DFT results

crystal, symmetry, system, theory, directionally averaged hole effective mass (harmonic mean) [m_0], strain energy [meV per atom], σ_uniaxial (tensile > 0) [GPa]
Al2Ga3In2P7, "R3m, rhombohedral", under uniaxial strain of -0.75% in the [1-100] direction, r²SCAN, 0.336, 0.474, -0.928